* ordered Ge0.75Si0.25O2 [C2/m, no. 12]: DFT (r2SCAN) (remark: without LO-TO splitting) highest Γ-point phonon frequency 879 1/cm
* ThSe2Cl2 [C2/m, no. 12]: optPBE-vdW V/N 31 A^3/atom
* VW [Fd-3m, no. 227]: OFR2 V/N 14 A^3/atom
* Pt2CoAl3 [P4/mmm, no. 123]: DFT (LDA) D(E) averaged from about 0.2 eV below to about 0.2 eV above EF 0.515 states/eV per atom
* HgO2 [Pa-3], at 5 GPa: BEEF-vdW D(E) averaged from about 0.4 eV below to about 0.4 eV above EF 0.290 states/eV per atom
* In2PbBr6 [R3]: DFT (r2SCAN) V/N 34 A^3/atom
* MgPtSi [F-43m]: DFT (LDA) bulk modulus B0 125 GPa
* VPt5 [P4/mmm, no. 123]: WC (remark: doubtful: it includes the strain energy of another functional's geometry) enthalpy of formation -0.3 eV/atom
* Pd2Pt2Al [C2/m]: EAM (force field) bulk modulus B0 227 GPa
* ZrTa2GaC2 [P63mc, no. 186]: SCAN D(E) averaged from about 0.4 eV below to about 0.4 eV above EF 0.292 states/eV per atom
* Hf3Ru2Ir [P4/mmm, no. 123]: DFT (PBEsol) ρ0λ along c 18.83 10⁻¹⁶ Ω m²
* SnSe2 [P63/mmc, no. 194]: DFT (r2SCAN) D(E) averaged from about 0.2 eV below to about 0.2 eV above EF 0.368 states/eV per atom
* HfZrSe2Te2 [Cm, no. 8]: optPBE-vdW V/N 29 A^3/atom
* ZrRu2Zn [P4/mmm, no. 123]: hybrid DFT (HSE06) θD from the mean sound velocity 398.6 K
* Ta2Ir [I4/mmm, no. 139]: r2SCAN+D3(BJ)+SOC D(E) averaged from about 0.2 eV below to about 0.2 eV above EF 0.787 states/eV per atom, ⟨vF⟩ 5.222 10⁵ m/s
* NaLiZrSe3 [C2/m, no. 12], +1.6% (001) biaxial strain: DFT (PBEsol) (remark: without LO-TO splitting) highest Γ-point phonon frequency 273 1/cm